amorphous Hf0.57Ti0.43O2 by r²SCAN+rVV10 (remark: a learned potential made the glass) → gravimetric density 7.205 g/cm3, elastic modulus 130 GPa, mean cation coordination number 6.08, average bond length 2.042 Å, per-atom formation energy -3.54 eV/atom
amorphous Zn0.46Sn0.23In0.17W0.14O1.595 by r²SCAN+rVV10 (remark: a learned potential made the glass) → gravimetric density 6.438 g/cm3, elastic modulus 94.4 GPa, mean cation coordination number 5.12, average bond length 2.027 Å, per-atom formation energy -1.81 eV/atom
amorphous Hf64Si29La7 oxynitride with 12% N by r²SCAN+rVV10 (remark: a learned potential made the glass) → gravimetric density 7.148 g/cm3, elastic modulus 117 GPa, mean cation coordination number 5.55, average bond length 2.045 Å, per-atom formation energy -3.23 eV/atom
amorphous As31Ge6S7Te56 by r²SCAN with HSE06's shift (remark: a learned potential made the glass) → refractive index n at λ = 1550 nm 4.218
amorphous B25Co21Fe39Y15 by DFT (r2SCAN) (remark: a learned potential made the glass) → gravimetric density 6.502 g/cm3, mean number of nearest neighbours 11.4, average bond length 2.574 Å, per-atom formation energy -0.0518 eV/atom
amorphous As21Ga9Ge10Te60 by hybrid DFT (HSE06) (remark: a learned potential made the glass) → calculated band gap (tail states excluded) 1.36 eV
amorphous Zr0.72La0.18Sc0.1O1.86 by r²SCAN+rVV10 (remark: a learned potential made the glass) → gravimetric density 5.570 g/cm3, elastic modulus 125 GPa, mean cation coordination number 6.55, average bond length 2.207 Å, per-atom formation energy -3.71 eV/atom
amorphous Zr0.73Ti0.27O2 by DFT (r2SCAN) (remark: a learned potential made the glass) → εs 25.9
amorphous In0.82Hf0.18O1.59 by r²SCAN+rVV10 (remark: a learned potential made the glass) → gravimetric density 7.243 g/cm3, elastic modulus 110 GPa, mean cation coordination number 5.67, average bond length 2.143 Å, per-atom formation energy -2.16 eV/atom
amorphous In0.61Al0.17Sn0.13Zn0.09O1.52 by DFT (r2SCAN) (remark: a learned potential made the glass) → εs 15.0
amorphous Sn0.57Ga0.27Zn0.16O1.705 by r²SCAN with HSE06's shift (remark: a learned potential made the glass) → refractive index n at λ = 633 nm 2.027
amorphous Ge27Si13Te60 by r²SCAN+D3 (remark: a learned potential made the glass) → ΔE_form 0.0410 eV/atom